Simulation summary

crystal & space group & system & theory & remark & mean outward shift of the defect site's first shell of neighbours [Å] & largest shift of a host atom [Å] \\
\hline
CuNi2O4 & Fd-3m & neutral Ni vacancy, 28-atom cell & PBEsol & - & 0.142 & 0.208 \\
Si4Ge3Sn & P3m1 & neutral Ge-on-Si antisite (next to 4 Ge), 32-atom cell & PBEsol & - & 0.036 & 0.046 \\
Cd2AsI & R3m & neutral As-on-I antisite, 28-atom cell & PBEsol & - & -0.498 & 0.579 \\
rhombohedral B2NP & R3m, #160 & neutral missing B atom (v_B) (next to 3 N and 1 P), 28-atom cell & r2SCAN & - & 0.238 & 0.396 \\
monoclinic SnSi7 & Pm, #6 & neutral missing Si atom (v_Si) (site 6 of 14), 32-atom cell & PBE & - & -0.610 & 2.313 \\
rock-salt magnesium sulphide & Fm-3m, #225 & neutral missing Mg atom (v_Mg), 54-atom cell & r2SCAN & - & 0.070 & 0.070 \\
trigonal NbReSi & P31m, #157 & neutral missing Si atom (v_Si) (9-fold site), 27-atom cell & PBE & - & -0.063 & 0.107 \\
tetragonal CuAlSiSe4 & I-4, #82 & neutral antisite Cu on the Si sublattice (Cu_Si), 35-atom cell & PBE & - & 0.067 & 0.077 \\
trigonal HfTaCr4N6 & P3m1, #156 & neutral antisite Hf on the Ta sublattice (Hf_Ta), 48-atom cell & PBE & not the ground state & 0.027 & 0.029 \\
cinnabar-type mercuric selenide & - & neutral missing Hg atom (v_Hg), 24-atom cell & PBEsol & - & 0.121 & 0.310 \\
SrGa2 & P6/mmm & neutral Ga vacancy, 24-atom cell & PBEsol & - & 0.058 & 0.058 \\
rhombohedral Zn2SSe & R3m, #160 & neutral antisite S on the Se sublattice (S_Se), 28-atom cell & PBEsol & - & -0.089 & 0.089 \\
monoclinic KLiTa2O6 & C2, #5 & neutral missing Ta atom (v_Ta) (site 2 of 2), 30-atom cell & PBEsol & - & 0.038 & 0.687 \\
orthorhombic ScInGaN3 & Imm2, #44 & neutral missing Sc atom (v_Sc), under -2.4% of biaxial strain in the (001) plane ({001} on the underlying tetragonal axes), 30-atom cell & PBEsol & - & 0.102 & 0.194 \\
monoclinic HfTiSi4 & P21/m, #11 & neutral missing Hf atom (v_Hf), 24-atom cell & PBEsol & - & -0.114 & 0.184 \\
trigonal cuprous phosphide (Cu3P) & P-3c1, #165 & neutral antisite Cu on the P sublattice (Cu_P), 24-atom cell & PBE & - & 0.033 & 0.518 \\